Calculated properties

With DFT (LDA), we obtain for the (1 0 0) SnSiGe2 surface (space group C2/m) (6.8 Å film, hydrogen-capped) (remark: doubtful: it includes the strain energy of another functional's geometry) a surface energy relative to the bulk and H2 molecules of 0.161 J/m².
With PET-OMat-S (machine-learned potential), we obtain for the (110) surface of diamond-cubic Ge (space group Fd-3m) (10.1 Å film, hydrogen-capped) a surface energy relative to the bulk and H2 molecules of 0.261 J/m².
Calculations on the (10-10) 2H-carborundum surface (10.7 Å film, hydrogen-capped) with DFT-r2SCAN (remark: doubtful: it includes the strain energy of another functional's geometry) yield a surface energy relative to the bulk and H2 molecules of -0.001 J/m².
With DFT-PBEsol, we obtain for the (1 1 0) alpha-elemental tin surface (space group Fd-3m) (4.6 Å film, hydrogen-capped) a surface energy relative to the bulk and H2 molecules of 0.458 J/m².
Calculations on the (1 1 0) zinc blende SnGe surface (4.4 Å film, hydrogen-capped) with DFT-PBE yield a surface energy relative to the bulk and H2 molecules of 0.387 J/m².
With DFT-PBEsol, we obtain for the (1 1 0) carbon surface (space group Fd-3m) (12.6 Å film, hydrogen-capped) (remark: doubtful: it includes the strain energy of another functional's geometry) a surface energy relative to the bulk and H2 molecules of -0.804 J/m².
Calculations on the (111) surface of diamond cubic Si (space group Fd-3m) (6.3 Å film, hydrogen-capped) with LAK (remark: doubtful: it includes the strain energy of another functional's geometry) yield a surface energy relative to the bulk and H2 molecules of 0.036 J/m².
Calculations on the (0 0 1) SiGe surface (space group C2/m) (13.4 Å film, hydrogen-capped) with AM05 (remark: doubtful: it includes the strain energy of another functional's geometry) yield a surface energy relative to the bulk and H2 molecules of 0.240 J/m².